Simulation summary

Calculations on Fe1 Hf1 S2 [P3̄1m, no. 162] with PBEsol (remark: not the ground state; doubtful: the cell and its end members may not have kept one structure) yield an alloy formation enthalpy from the P63/mmc parent compounds HfS and FeS of 94.02 meV atom⁻¹.

Calculations on Hf5FeS6 [P-31m] with AM05 (remark: not the ground state; doubtful: it includes the strain energy of another functional's geometry) yield an alloy formation enthalpy from the P63/mmc parent compounds HfS and FeS of 53.91 meV atom⁻¹.